Formula	Space group	System	Theory	Remark	Result
SiO adsorbed on the (110) facet of Al3Ti with Al as the terminating layer	-	-	rev-vdW-DF2	some starts fell apart, so it may be short-lived	nearest surface Al distance from adsorbate O 1.91 Å; nearest surface Ti distance from adsorbate O 2.30 Å; nearest surface Al distance from adsorbate Si 2.55 Å; nearest surface Ti distance from adsorbate Si 2.77 Å; internal O-Si bond length of the adsorbate 1.85 Å
dissociation of adsorbed C2H5 into adsorbed CH3CH and H on Ir(111)	-	-	RPBE//rev-vdW-DF2	not checked against measurements	ΔE of reaction with adsorbates at infinite separation -0.01 eV
dication [Co(C2H4NO2)(H2O)4]²⁺ in water	-	octahedral, singlet, ligand bound by 1 amine N and 1 carboxyl O; ligand, in any protonation state: glycinate	ωB97M-V/SMD//B3LYP-D4 with 12 explicit outer waters	-	Σq_IAO(outer H2O) 0.66 e
Si2N2O with an amorphous structure	-	one H2 molecule, at one cell's bottleneck, in a ring of 6 Si, 2 N and 4 O atoms, centred 1.97 Å from the nearest atom of the undisturbed glass, closest contact H to O 2.13 Å	r2SCAN+rVV10	not checked against measurements; a learned potential made the glass	energy barrier for permeation from the gas phase to the highest saddle point on the most favourable path through the glass 1.06 eV; activation energy for diffusion, from the most stable site to the top of the easiest path through the glass 1.25 eV; zero-point energy correction to the permeation barrier 0.18 eV
single gas-phase pair of neutral Ge and Zr atoms	-	lowest electronic state found	scalar-relativistic r2SCAN	-	highest occupied molecular orbital energy at a separation of 2.2 Å -4.39 eV
In-Zn-O in the amorphous phase (In:Zn at. ratio 1:3)	-	O atom (bonded to 1 In and 3 Zn at 1.97 to 2.24 Å), defect-free, quenched sample 4	r2SCAN with semicore states	such values missed their lab check; a learned potential made the glass	¹⁷O C_Q 2.41 MHz
gas-phase reaction ZrCp2Me2 + H2O → ZrCp2Me(OH) + CH4	-	-	transition-state theory on ωB97M-V//PBE0-D3(BJ)	not checked against measurements; the barrier from the reactants' complex may be much higher	log10 of the pseudo-first-order rate coefficient (s⁻¹) at 200 °C under 100 Pa of the co-reactant -1.4; log10 of the pseudo-first-order rate coefficient (s⁻¹) at 300 °C under 100 Pa of the co-reactant -0.9; log10 of the pseudo-first-order rate coefficient (s⁻¹) at 400 °C under 100 Pa of the co-reactant -0.5
reaction Ru(cymene)(chd)* → Ru(cymene)* + chd* on Ru(0001) precovered with 5.0 H per nm²	-	1.59 nm² cell, chd: 1,3-cyclohexadiene, cymene: p-cymene	harmonic transition-state theory on optB88-vdW//rev-vdW-DF2	the same calculation in rev-vdW-DF2 missed its lab check on clean surfaces' barriers; the search may have missed a lower arrangement of the layer; the path may rise further; any barrier to entering the layer is left out; only an estimate, as no saddle converged; may be too fast, as any rise to the separated fragments isn't counted	log10 of the reactive sticking coefficient at 300 °C, neglecting site blocking by the layer -0.4
reaction Mo((CH3)3CN)2(N(CH3)2)2* → Mo(CH3C(CH2)(CH3)N)((CH3)3CN)(N(CH3)2)2* + H* on Si-terminated tetragonal MoSi2(112)	-	-	optB88-vdW//rev-vdW-DF2	this method puts whole depositions too far uphill	ΔE of reaction with adsorbates at infinite separation -0.42 eV
germanium	-	substitutional gadolinium atom	r2SCAN	-	closest gadolinium–germanium distance, charge state +1 2.72 Å; off-center displacement of Gd (charge state +1) 1.19 Å; closest gadolinium–germanium distance, charge state -1 2.78 Å; off-center displacement of Gd (charge state -1) 1.14 Å
wurtzite AlN	P63mc	Y on Al's site next to a vacancy of Al, net spin 2 μB at charge +1 and 3 μB at charge 0, in a metastable form at charge +1	DD-r2SCAN	the same atoms are lower as another defect; may be a broken-symmetry spin state; the spin is unsure; such values missed their lab check	vertical transition energy for radiative electron capture, initial charge state +1 4.59 eV; optical ionization energy (vertical) for electron detrapping from charge 0 6.12 eV; vertical emission energy for radiative capture of a hole by the defect in charge state 0 0.52 eV; E_abs for hole photoemission to the valence band from q = +1 (vertical) 2.06 eV
H/Si(001)-(2×1), H-covered everywhere but the reaction site	-	reaction PH3(g) → PH2* + H* (dissociative adsorption) at the two atoms of one dimer (bare Si and bare Si), 2.36 nm² cell	HSE06-D3(BJ)//r2SCAN+rVV10	r2SCAN+rVV10 missed its lab check on barriers	forward reaction barrier from the adsorbed state 0.64 eV; transition-state energy relative to the separated reactants -0.59 eV; reverse reaction barrier 1.97 eV